Crystal; Case; Method; Remark; Result
the aqueous cleavage of the Si-O bond of Si-OH at a corner of the cage Si4O6, whose other corners bear H (a cluster model of SiO2) by F⁻; 3 further explicit waters, etchant at 1 mol/L, associative path; ωB97M-V/C-PCM//B3LYP-D4; this method missed its lab check; "relative Gibbs energy of intermediate 3 (adduct, 25 °C, separated reactants = 0) 9.4 kJ mol⁻¹; Gibbs free energy change at 25 °C on going from the separated reactants to transition state 4 (breaking of the Si-O bond) 14.5 kJ mol⁻¹"
breaking of the Si-N bond by HF2⁻(aq) in SiN_x modeled as the cluster Si(NH2)2F-NHSiH3; 2 further explicit waters, etchant at 1 mol/L, associative path; DLPNO-CCSD(T)/CBS//B3LYP-D4 plus ωB97M-V/SMD solvation; this method missed its lab check; "relative Gibbs energy of intermediate 3 (adduct, 25 °C, separated reactants = 0) -16.2 kJ mol⁻¹; ΔG(separated reactants → adduct Int4) at 25 °C 12.6 kJ mol⁻¹; TS5 Gibbs free energy w.r.t. reactants at infinite separation (H transfer, 25 °C) 23.8 kJ mol⁻¹; relative Gibbs energy of intermediate 5 (adduct, 25 °C, separated reactants = 0) 19.8 kJ mol⁻¹; Gibbs free energy of TS6 (Si-N bond cleavage) relative to the separated reactants at 25 °C 19.1 kJ mol⁻¹; Gibbs free energy of the product complex relative to the separated reactants at 25 °C -47.6 kJ mol⁻¹"
cleavage of the Si–C bond in Si(OH)F2-CH3, a molecular model of low-k organosilicate glass, by the HF2⁻ ion in water; 3 further explicit waters, etchant at 1 mol/L, associative path; PBE0-D3(BJ)/SMD//B3LYP-D4; this method missed its lab check; "relative Gibbs energy of intermediate 3 (adduct, 25 °C, separated reactants = 0) 32.3 kJ mol⁻¹; Gibbs energy of the fourth transition state relative to the separated reactants (Si-C breaks and H transfer, 25 °C) 128.2 kJ/mol; Gibbs free energy of the product complex relative to the separated reactants at 25 °C -89.7 kJ mol⁻¹"
aqueous cleavage of the Si-O bond of Si(OSiH3)F2-OSiH3 (a cluster model of SiO2) by water (helped by acetic acid); 3 further explicit waters, etchant at 1 mol/L, associative path; LC-ωPBE-D3(BJ)/SMD//B3LYP-D4; this method missed its lab check; "relative Gibbs energy of intermediate 3 (adduct, 25 °C, separated reactants = 0) 38.9 kJ mol⁻¹; Gibbs free energy change at 25 °C on going from the separated reactants to transition state 4 (breaking of the Si-O bond) 43.2 kJ mol⁻¹; Gibbs free energy of the product complex relative to the separated reactants at 25 °C 29.6 kJ mol⁻¹"
oxidation of the Ge–Si bond in Ge(SiH3)(OH)2-SiH3 (a cluster model of SiGe) by aqueous H2O2 in the presence of HF; 3 further explicit waters, etchant at 1 mol/L, its parts already together, multistep oxidation; PBE0-D3(BJ)/SMD//B3LYP-D4; this method missed its lab check; "Gibbs energy of the third intermediate relative to the separated reactants (with the bond broken and nothing in its place, 25 °C) 12.8 kJ/mol; Gibbs energy of the fourth intermediate relative to the separated reactants (with the bond broken and nothing in its place, 25 °C) 20.8 kJ/mol; Gibbs energy of the fifth transition state relative to the separated reactants (Ge-O forms and O-O breaks, 25 °C) 58.2 kJ/mol; Gibbs free energy of the product complex relative to the separated reactants at 25 °C -433.0 kJ mol⁻¹"
Ge–N bond cleavage in Ge(OH)3-NHGe(OH)3 (a cluster model of an oxidized germanium nitride surface) by OH⁻ in aqueous solution; 3 further explicit waters, etchant at 1 mol/L, associative path; ωB97M-V/SMD//B3LYP-D4; this method missed its lab check; "relative Gibbs energy of intermediate 3 (adduct, 25 °C, separated reactants = 0) -3.9 kJ mol⁻¹; Gibbs free energy of the product complex relative to the separated reactants at 25 °C -29.5 kJ mol⁻¹"
Si-N bond scission by aqueous NH3 in Si(OH)3-NHSiH3 (a model cluster for Si3N4); 3 further explicit waters, etchant at 1 mol/L, associative path; PBE0-D3(BJ)/SMD//B3LYP-D4; this method missed its lab check; "relative Gibbs energy of intermediate 3 (adduct, 25 °C, separated reactants = 0) 54.4 kJ mol⁻¹; Gibbs free energy change at 25 °C on going from the separated reactants to transition state 4 (breaking of the Si-N bond) 76.4 kJ mol⁻¹; Gibbs free energy of the product complex relative to the separated reactants at 25 °C 28.6 kJ mol⁻¹"
HF-promoted Si–N hydrolysis of the silicon nitride model cluster SiF3-N(SiH3)2 in water; 3 further explicit waters, etchant at 1 mol/L, associative path; ωB97M-V/C-PCM//B3LYP-D4; "this method missed its lab check; a structure keeps a stray imaginary mode"; relative Gibbs energy of intermediate 3 (adduct, 25 °C, separated reactants = 0) -22.9 kJ mol⁻¹
Si-O bond breaking by F⁻(aq) in SiO2 modeled as a Si(OSiH3)2F-OSiH3 cluster; 3 further explicit waters, etchant at 1 mol/L, associative path; DLPNO-CCSD(T)/CBS//B3LYP-D4 plus ωB97M-V/SMD solvation; this method missed its lab check; "relative Gibbs energy of intermediate 3 (adduct, 25 °C, separated reactants = 0) 70.3 kJ mol⁻¹; Gibbs free energy change at 25 °C on going from the separated reactants to transition state 4 (breaking of the Si-O bond) 72.2 kJ mol⁻¹; Gibbs free energy of the product complex relative to the separated reactants at 25 °C 24.0 kJ mol⁻¹"
aqueous cleavage of the Si-O bond of SiH-O at a corner of the cage Si4O6, whose other corners bear H (a cluster model of hydrogen silsesquioxane) by water (helped by H3PO4); 3 further explicit waters, etchant at 1 mol/L, associative path; ωB97M-V/C-PCM//B3LYP-D4; this method missed its lab check; "relative Gibbs energy of intermediate 3 (adduct, 25 °C, separated reactants = 0) 45.0 kJ mol⁻¹; Gibbs energy of the fourth transition state relative to the separated reactants (Si-O breaks and 3 H transfers, 25 °C) 55.6 kJ/mol; Gibbs free energy of the product complex relative to the separated reactants at 25 °C -51.9 kJ mol⁻¹"
Si-N bond scission by aqueous HF in SiF3-NHSi(OH)3 (a model cluster for Si3N4); 3 further explicit waters, etchant at 1 mol/L, associative path; PBE0-D3(BJ)/SMD//B3LYP-D4; this method missed its lab check; "relative Gibbs energy of intermediate 3 (adduct, 25 °C, separated reactants = 0) -42.2 kJ mol⁻¹; Gibbs free energy change at 25 °C on going from the separated reactants to transition state 4 (breaking of the Si-N bond) -14.1 kJ mol⁻¹; Gibbs free energy of the product complex relative to the separated reactants at 25 °C -67.1 kJ mol⁻¹"
the aqueous cleavage of the Si-N bond of Si(NH2)2-NH in the ring Si(NH2)2NH(SiH2NH)2 (a cluster model of silicon nitride) by HF with H3O⁺; 3 further explicit waters, etchant at 1 mol/L, its parts already together, associative path; PBE0-D3(BJ)/SMD//B3LYP-D4; this method missed its lab check; "relative Gibbs energy of intermediate 3 (adduct, 25 °C, separated reactants = 0) -77.1 kJ mol⁻¹; ΔG(isolated reactants → TS4 with 2 H transfers) at 25 °C -62.0 kJ mol⁻¹; ΔG(separated reactants → adduct Int4) at 25 °C -121.0 kJ mol⁻¹; Gibbs free energy at 25 °C of the fifth transition structure (breaking Si–N bond) referenced to the infinitely separated reactants -95.6 kJ mol⁻¹; Gibbs free energy of the product complex relative to the separated reactants at 25 °C -162.3 kJ mol⁻¹"
aqueous cleavage of the Si-O bond of SiF3-OB(OH)3⁻ (a cluster model of borosilicate glass) by water (helped by H3PO4); 3 further explicit waters, etchant at 1 mol/L, associative path; ωB97M-V/SMD//B3LYP-D4; this method missed its lab check; "relative Gibbs energy of intermediate 3 (adduct, 25 °C, separated reactants = 0) 0.6 kJ mol⁻¹; Gibbs energy change from the isolated reactants to the fourth transition state (silicon–oxygen bond formation) at 25 °C 22.4 kJ mol⁻¹; ΔG(separated reactants → adduct Int4) at 25 °C -0.8 kJ mol⁻¹; Gibbs free energy at 25 °C of the fifth transition structure (breaking Si–O bond) referenced to the infinitely separated reactants 24.1 kJ mol⁻¹; Gibbs free energy of the product complex relative to the separated reactants at 25 °C -6.9 kJ mol⁻¹"
Si-N bond scission by aqueous HF in Si(NH2)F2-N(SiH3)2 (a model cluster for Si3N4); 3 further explicit waters, etchant at 1 mol/L, associative path; PBE0-D3(BJ)/SMD//B3LYP-D4; this method missed its lab check; "relative Gibbs energy of intermediate 3 (adduct, 25 °C, separated reactants = 0) -49.5 kJ mol⁻¹; Gibbs free energy change at 25 °C on going from the separated reactants to transition state 4 (breaking of the Si-N bond) -33.3 kJ mol⁻¹; Gibbs free energy of the product complex relative to the separated reactants at 25 °C -67.9 kJ mol⁻¹"
the aqueous cleavage of the Si-N bond of Si(NH2)(OH)2-NH2 (a cluster model of silicon nitride) by HF with H3O⁺; 3 further explicit waters, etchant at 1 mol/L, its parts already together, associative path; ωB97M-V/C-PCM//B3LYP-D4; this method missed its lab check; "relative Gibbs energy of intermediate 3 (adduct, 25 °C, separated reactants = 0) -115.1 kJ mol⁻¹; Gibbs free energy change at 25 °C on going from the separated reactants to transition state 4 (breaking of the Si-O bond) -104.6 kJ mol⁻¹; ΔG(separated reactants → adduct Int4) at 25 °C -123.3 kJ mol⁻¹; Gibbs energy of the fifth transition state relative to the separated reactants (Si-N breaks and H transfer, 25 °C) -76.2 kJ/mol; Gibbs free energy of the product complex relative to the separated reactants at 25 °C -167.8 kJ mol⁻¹"
Si–N bond cleavage in the silicon nitride cluster model Si(NHSiH3)2(OH)-NHSiH3 by HF with H3PO4 in aqueous solution; 3 further explicit waters, etchant at 1 mol/L, its parts already together, associative path; ωB97M-V/C-PCM//B3LYP-D4; this method missed its lab check; "relative Gibbs energy of intermediate 3 (adduct, 25 °C, separated reactants = 0) -26.5 kJ mol⁻¹; ΔG(separated reactants → adduct Int4) at 25 °C -16.7 kJ mol⁻¹; Gibbs free energy change at 25 °C on going from the separated reactants to transition state 4 (breaking of the Si-O bond) 36.1 kJ mol⁻¹; relative Gibbs energy of intermediate 5 (adduct, 25 °C, separated reactants = 0) 4.7 kJ mol⁻¹; G(Int6, adduct) − G(separated reactants) at 25 °C 0.7 kJ mol⁻¹; Gibbs free energy at 25 °C of the fifth transition structure (breaking Si–N bond) referenced to the infinitely separated reactants 11.0 kJ mol⁻¹"